PET-OMAD-S (machine-learned potential) run on Sr2AlNbO6 (Fm-3m), +3% biaxial strain in the (111) plane finished: volume = 12.2 Å³ per atom